We ran r²SCAN+rVV10 with HSE06 band edges on rock-salt MgO(100)/cubic CsF(100) and found that its VBO (MgO relative to CsF) is 3.01 eV and its CBO (MgO relative to CsF) is 2.36 eV.
We ran r2SCAN on orthorhombic magnesium silicon nitride and found that its magnetic moment is 0.0 μ_B/atom.